Calculated properties

Within transition-state theory on HSE06-D3(BJ)//r²SCAN+rVV10, (ethylcyclopentadienyl)(pyrrolyl)ruthenium adsorbed on a full inhibitor layer of acetic acid (bound by AcOH + NH2* → C2H3O2* + NH3; 4.3 per nm²), less one molecule per cell, on non-crystalline Si3N4 with 4.3 surface NH2 and 4.3 surface NH per square nanometer (1.16 nm² supercell) (remark: not checked against measurements; one patch of a glass that a learned potential made; the slab has a lower form; with estimated vibrations) is found to have an Arrhenius E_a for molecular desorption at 250 °C of 0.95 eV, a 150 °C rate constant for desorption as the intact molecule, as log10(k/s⁻¹) of 6.6, a 250 °C rate constant for desorption as the intact molecule, as log10(k/s⁻¹) of 8.8 and a 350 °C rate constant for desorption as the intact molecule, as log10(k/s⁻¹) of 10.2. Tris(cyclopentadienyl)lanthanum adsorbed on a-SiO2 with a surface OH coverage of 4.1 per nm² (1.45 nm² supercell) was studied in transition-state theory on ωB97M-V//r²SCAN+rVV10 (remark: not checked against measurements; one patch of a glass that a learned potential made; the slab has a lower form), where its Arrhenius E_a for molecular desorption at 250 °C equals 1.47 eV, its 150 °C rate constant for desorption as the intact molecule, as log10(k/s⁻¹) equals 0.4, its 250 °C rate constant for desorption as the intact molecule, as log10(k/s⁻¹) equals 3.8, its 350 °C rate constant for desorption as the intact molecule, as log10(k/s⁻¹) equals 6.0 and its 450 °C rate constant for desorption as the intact molecule, as log10(k/s⁻¹) equals 7.6. HfCl4 adsorbed on a full inhibitor layer of methanesulfonic acid (bound by MeSO3H → CH3SO3* + ½ H2; 5.7 per nm²), less one molecule per cell, on clean (0001) facet of Ru (1.57 nm² supercell) was studied in transition-state theory on optB88-vdW//r²SCAN+rVV10 (remark: not checked against measurements; a better pose may have been missed; the inhibitors move aside, over an unknown barrier; with estimated vibrations), where its Arrhenius E_a for molecular desorption at 250 °C equals 1.58 eV, its 150 °C rate constant for desorption as the intact molecule, as log10(k/s⁻¹) equals -1.9, its 250 °C rate constant for desorption as the intact molecule, as log10(k/s⁻¹) equals 1.8 and its 350 °C rate constant for desorption as the intact molecule, as log10(k/s⁻¹) equals 4.2.